Compound & Symmetry & System & Method & Result \\
\hline
AgTlTe & Pnma & +1.6% biaxial strain in the (001) plane, other dimensions held & PBEsol & E_strained − E_unstrained 3.913 meV atom⁻¹; average in-plane stress (σ_xx + σ_yy)/2 (tensile > 0) 1.399 GPa \\
ZrTiTe4 & P2/m & -2% uniaxial strain along [001] & rVV10 & E_strained − E_unstrained 2.576 meV atom⁻¹; applied uniaxial stress (σ > 0 for tension) -1.386 GPa \\
GaN (gallium nitride) & - & +3% biaxial strain in the (11-20) plane & Tersoff (force field) & E_strained − E_unstrained 22.76 meV atom⁻¹; average in-plane stress (σ_xx + σ_yy)/2 (tensile > 0) 10.39 GPa \\
MgC₂ (magnesium acetylide) & P4₂/mnm, no. 136 & +0.8% biaxial strain in the (110) plane & PBEsol & E_strained − E_unstrained 0.803 meV atom⁻¹; average in-plane stress (σ_xx + σ_yy)/2 (tensile > 0) 1.550 GPa \\
GaB2N2P & I-4m2 & -1% biaxial strain in the (110) plane & SCAN & E_strained − E_unstrained 2.989 meV atom⁻¹; average in-plane stress (σ_xx + σ_yy)/2 (tensile > 0) -4.771 GPa \\
NiAs-type IrSb & - & +3.6% uniaxial strain along [1-100], other dimensions held & MACE-MPA-0 (machine-learned potential) & E_strained − E_unstrained 20.64 meV atom⁻¹; applied uniaxial stress (σ > 0 for tension) 8.963 GPa \\
calcium zinc oxide Ca₄ZnO₅ & I4, no. 79 & +1.8% shear strain between [001] and [110] & vdW-DF-cx & E_strained − E_unstrained 0.962 meV atom⁻¹; shearing stress 1.323 GPa \\
beryllium mercury zinc sulfide BeHgZn₂S₄ & R3m, no. 160 & +1.5% uniaxial strain along [1-100] & PET-OMAD-S+D3(BJ) (machine-learned potential) & E_strained − E_unstrained 0.962 meV atom⁻¹; applied uniaxial stress (σ > 0 for tension) 1.116 GPa \\